Simulation summary

Mn6SiSnC2 (P4/mmm), +2.4% biaxial strain in the (001) plane
functional: DFT-PBEsol
remark: doubtful
E_strained − E_unstrained: 20.49 meV per atom

PbAlGeH (P3m1, trigonal)
functional: PET-MAD-S 1.6 (machine-learned potential)
remark: doubtful: it relaxed to a cell whose proportions differ from the given one's by over 8%
ΔE_f: 0.2 eV per atom